Calculated properties

| crystal | case | method | remark | shift of the onset of the O K-edge absorption (relative to the same atom without the defect) [eV] | shift of the centroid of the O K-edge absorption (relative to the same atom without the defect) [eV] |
|---|---|---|---|---|---|
| amorphous InGaZnO4 of low density (5.24 g/cm³) | O atom (of a hydroxyl; neighbours Ga at 2.09 Å (which has 5 O), Ga at 2.10 Å (5 O), Zn at 2.15 Å (4 O); H at 0.968 Å; 0.97 Å from the defect) at interstitial H (charge +1; as a hydroxyl; nearest metals Ga at 2.4 Å, Ga at 2.5 Å, Ga at 2.5 Å, Ga at 2.6 Å and Zn at 2.8 Å) | LAK with a full core hole on r²SCAN geometries | such values missed their lab check; a learned potential made the glass | 1.87 | 0.66 |